Computed values

formula, space group, system, functional, remark, result
NbMoS4, "Pmma, no. 51", -, PBE+D3(BJ), doubtful, "near-Fermi-level density of states (DOS, window half-width ≈ 0.4 eV) 0.451 states/eV per atom"
Ni2Cu3, "R-3m, no. 166", "Pt-for-Ni substitution (PtNi), Pt doping level: 25%", r²SCAN, -, "near-Fermi-level density of states (DOS, window half-width ≈ 0.4 eV) 0.686 states/eV per atom; spin polarization near EF -40.71 %"